Computed values

| crystal | space group | case | method | remark | result |
|---|---|---|---|---|---|
| V3Pd5 | Cmmm | neutral V vacancy (next to 8 Pd and 4 V), 32-atom cell | PBEsol+DMFT | doubtful: the result may owe much to the strain of another method's geometry | largest lasting magnetic moment of any d shell in the paramagnetic regime 1.545 Bohr magnetons; largest instantaneous d-electron local moment 2.416 Bohr magnetons |
| Cr2AgS4 | C2/m | - | PBEsol+DMFT | - | largest lasting magnetic moment of any d shell in the paramagnetic regime 2.782 Bohr magnetons; largest instantaneous d-electron local moment 3.097 Bohr magnetons |
| Zr2VFe3 | P63/mmc | - | PBEsol+DMFT | - | largest lasting magnetic moment of any d shell in the paramagnetic regime 0.780 Bohr magnetons; largest instantaneous d-electron local moment 1.995 Bohr magnetons; quasiparticle mass enhancement 1.802 |
| CoPt3Ni4 | C2 | - | PBEsol+DMFT | - | largest lasting magnetic moment of any d shell in the paramagnetic regime 1.525 Bohr magnetons; largest instantaneous d-electron local moment 1.871 Bohr magnetons; quasiparticle mass enhancement 2.615 |
| NaNiO2 | Pmmn | - | PBEsol+DMFT | - | largest lasting magnetic moment of any d shell in the paramagnetic regime 0.988 Bohr magnetons; largest instantaneous d-electron local moment 1.326 Bohr magnetons |
| Mn4CuAl5 | P4/mmm | - | PBEsol+DMFT | - | largest lasting magnetic moment of any d shell in the paramagnetic regime 2.514 Bohr magnetons; largest instantaneous d-electron local moment 2.932 Bohr magnetons |
| RuCo2Ni3Al6 | I4mm | - | PBEsol+DMFT | - | largest lasting magnetic moment of any d shell in the paramagnetic regime 0.336 Bohr magnetons; largest instantaneous d-electron local moment 1.350 Bohr magnetons |
| anti-CdI2-type Ti2O | P-3m1 | F substitutional on O, 1 of 9 replaced | PBEsol+DMFT | - | largest lasting magnetic moment of any d shell in the paramagnetic regime 0.083 Bohr magnetons; largest instantaneous d-electron local moment 1.595 Bohr magnetons |
| Heusler MnCo2Ge | - | Ag substitutional on Ge, 1 of 8 replaced | PBEsol+DMFT | - | largest lasting magnetic moment of any d shell in the paramagnetic regime 3.456 Bohr magnetons; largest instantaneous d-electron local moment 3.627 Bohr magnetons |
| trirutile Ta2VO6 | - | Al substitutional on vanadium, 1 of 4 replaced | PBEsol+DMFT | not the ground state | largest lasting magnetic moment of any d shell in the paramagnetic regime 2.886 Bohr magnetons; largest instantaneous d-electron local moment 2.993 Bohr magnetons |
| (110)-oriented Ag2Cr2SnS6 surface | C2/m | 10.3 Å thick | PBEsol+DMFT | - | largest lasting magnetic moment of any d shell in the paramagnetic regime 3.092 Bohr magnetons; largest instantaneous d-electron local moment 3.312 Bohr magnetons |
| MgFeAlO4 | Imma | - | PBEsol+DMFT | not the ground state | largest lasting magnetic moment of any d shell in the paramagnetic regime 4.719 Bohr magnetons; largest instantaneous d-electron local moment 4.745 Bohr magnetons |
| (100)-oriented BaWFeP2 surface | I-4m2 | 3.8 Å thick | PBEsol+DMFT | - | largest lasting magnetic moment of any d shell in the paramagnetic regime 1.968 Bohr magnetons; largest instantaneous d-electron local moment 2.322 Bohr magnetons |
| Hf4Fe | I4/m | (100) surface, 7.7 Å film | PBEsol+DMFT | - | largest lasting magnetic moment of any d shell in the paramagnetic regime 0.281 Bohr magnetons; largest instantaneous d-electron local moment 1.734 Bohr magnetons; quasiparticle mass enhancement 1.122 |
| CrTiZrN3 | I4mm | neutral vacant N site (next to 4 Cr, 1 Ti and 1 Zr), 30-atom supercell | PBEsol+DMFT | - | largest lasting magnetic moment of any d shell in the paramagnetic regime 2.765 Bohr magnetons; largest instantaneous d-electron local moment 3.139 Bohr magnetons |
| wolframite-type InVO4 | P2/c | P substituting for O (2-fold site), 3.12% P | PBEsol+DMFT | - | largest lasting magnetic moment of any d shell in the paramagnetic regime 0.946 Bohr magnetons; largest instantaneous d-electron local moment 1.656 Bohr magnetons |
| infinite-layer BaCuO2 | - | neutral vacant Ba site, 32-atom supercell | PBEsol+DMFT | - | largest lasting magnetic moment of any d shell in the paramagnetic regime 0.231 Bohr magnetons; largest instantaneous d-electron local moment 0.803 Bohr magnetons |
| Rb2NbCl6 | Fm-3m | - | PBEsol+DMFT | - | largest lasting magnetic moment of any d shell in the paramagnetic regime 0.915 Bohr magnetons; largest instantaneous d-electron local moment 1.593 Bohr magnetons |
| CoCu2Al3 | P3m1 | - | PBEsol+DMFT | - | largest lasting magnetic moment of any d shell in the paramagnetic regime 0.330 Bohr magnetons; largest instantaneous d-electron local moment 1.389 Bohr magnetons; quasiparticle mass enhancement 1.415 |
| HT-TiPtGe | Pnma | (001) surface, 3.7 Å film | PBEsol+DMFT | - | largest lasting magnetic moment of any d shell in the paramagnetic regime 0.524 Bohr magnetons; largest instantaneous d-electron local moment 1.693 Bohr magnetons; quasiparticle mass enhancement 1.439 |
| Fe3PtNi4 | I4/mmm | - | PBEsol+DMFT | - | largest lasting magnetic moment of any d shell in the paramagnetic regime 2.523 Bohr magnetons; largest instantaneous d-electron local moment 2.755 Bohr magnetons |
| Fe11Ge5 | Pm-3m | neutral Fe antisite on the Ge site (site 2 of 3), 32-atom supercell | PBEsol+DMFT | - | largest lasting magnetic moment of any d shell in the paramagnetic regime 2.555 Bohr magnetons; largest instantaneous d-electron local moment 2.786 Bohr magnetons |
| MnPt4PdAs | P4/mmm | - | PBEsol+DMFT | - | largest lasting magnetic moment of any d shell in the paramagnetic regime 4.154 Bohr magnetons; largest instantaneous d-electron local moment 4.232 Bohr magnetons |
| BaCuTeO6 | P312 | - | PBEsol+DMFT | - | largest lasting magnetic moment of any d shell in the paramagnetic regime 0.244 Bohr magnetons; largest instantaneous d-electron local moment 0.977 Bohr magnetons; quasiparticle mass enhancement 1.254 |